Simulation summary

compound & symmetry & system & method & displacement d_max of the most displaced host atom [angstrom] \\
\hline
In3Ti & I4/mmm & neutral interstitial carbon atom, 36 atoms/cell & r²SCAN & 0.208 \\